Computed values

the gas-phase dissociative electron attachment e⁻ + Mo(CO)5(OH2) → Mo(CO)4(OH2)⁻ + CO was studied in PBE0-D3(BJ)//ωB97X-D3(BJ) (remark: not checked against measurements), where its thermochemical onset at 0 K equals 0.31 eV. Within B2GP-PLYP-D3(BJ)//ωB97X-D3(BJ), Nb–I bond scission on electron attachment to gas-phase NbI giving Nb⁻ and neutral I (remark: not checked against measurements; includes a large, rough spin-orbit shift; an atom's spin-orbit lowering may be too small) is found to have a thermochemical onset at 0 K of 2.67 eV. Within PBE0-D3(BJ)//ωB97X-D3(BJ), the gas-phase dissociative ionization e⁻ + MnI(CO)3 → MnI(CO)2⁺ + CO + 2 e⁻ (remark: not checked against measurements; a ground state's spin is unsure) is found to have a thermochemical onset at 0 K of 7.86 eV. the gas-phase dissociative electron attachment e⁻ + Si(NMe2)2 → Si(NMe2)⁻ + NMe2 was studied in CCSD(T)//ωB97X-D3(BJ) (remark: not checked against measurements; a ground state's spin is unsure), where its thermochemical onset at 0 K equals 3.45 eV. the CO⁺ + Pt(CO)(PH<sub>3</sub>) + 2e⁻ fragmentation channel of gas-phase Pt(CO)<sub>2</sub>(PH<sub>3</sub>) under electron impact was studied in CCSD(T)//ωB97X-D3(BJ) (remark: not checked against measurements), where its thermochemical onset at 0 K equals 14.84 eV. Within ωB97M-V//ωB97X-D3(BJ), the gas-phase dissociative electron attachment e⁻ + SeCl3 → SeCl2 + Cl⁻ (remark: not checked against measurements) is found to have a thermochemical onset at 0 K of -2.57 eV. Within r²SCAN-D4//ωB97X-D3(BJ), the gas-phase dissociative electron attachment e⁻ + Sc(SiMe3)Cl2 → ScCl2⁻ + SiMe3 (remark: not checked against measurements) is found to have a thermochemical onset at 0 K of 0.74 eV. the Ir(O)H + O⁺ + 2e⁻ channel in the electron ionization of gas-phase IrO<sub>2</sub>H was studied in ωB97M-V//ωB97X-D3(BJ) (remark: not checked against measurements), where its thermochemical onset at 0 K equals 19.45 eV. Within r²SCAN-D4//ωB97X-D3(BJ), the gas-phase dissociative electron attachment e⁻ + MoO2Cl(NEtMe) → MoO2(NEtMe)⁻ + Cl (remark: not checked against measurements) is found to have a thermochemical onset at 0 K of 3.12 eV. Within PBE0-D3(BJ)//ωB97X-D3(BJ), the gas-phase dissociative electron attachment e⁻ + 4-MeC6H4NH2 → C7H8N (SMILES Cc1ccc([NH])cc1) + H⁻ (parent molecule: 4-methylaniline) (remark: not checked against measurements) is found to have a thermochemical onset at 0 K of 3.13 eV. the gas-phase dissociative ionization e⁻ + Hf(NHMe)4 → Hf(NHMe)3 + NHMe⁺ (rearranged) + 2 e⁻ was studied in ωB97M-V//ωB97X-D3(BJ) (remark: not checked against measurements), where its thermochemical onset at 0 K equals 10.26 eV. Within ωB97M-V//ωB97X-D3(BJ), the IrH + O⁻ channel of DEA to gaseous Ir(O)H (remark: not checked against measurements) is found to have a thermochemical onset at 0 K of 3.01 eV. Within PBE0-D3(BJ)//ωB97X-D3(BJ), the RuO<sub>2</sub>F + O⁻ channel of DEA to gaseous RuO<sub>3</sub>F (remark: not checked against measurements) is found to have a thermochemical onset at 0 K of 1.83 eV. the gas-phase dissociative ionization e⁻ + GeHF → GeH⁺ + F + 2 e⁻ was studied in CCSD(T)//ωB97X-D3(BJ) (remark: not checked against measurements), where its thermochemical onset at 0 K equals 13.05 eV. the gas-phase ion-pair formation e⁻ + Al(EtCp) → Al⁺ + EtCp⁻ + e⁻ was studied in r²SCAN-D4//ωB97X-D3(BJ) (remark: not checked against measurements), where its thermochemical onset at 0 K equals 8.39 eV. the gas-phase EI fragmentation MgBr<sub>2</sub> + e⁻ → [MgBr]⁺ + Br + 2e⁻ was studied in B2GP-PLYP-D3(BJ)//ωB97X-D3(BJ) (remark: not checked against measurements), where its thermochemical onset at 0 K equals 11.68 eV.